PBE gives RbAlO2 [Pna2_1] a lattice constant a of 5.689 Å, a lattice constant b of 7.959 Å, a lattice constant c of 5.701 Å, a density of 3.717 g/cm³, a mean distance to the nearest neighbour of 2.067 Å and a shortest distance from Rb to its first shell of neighbours of 2.950 Å.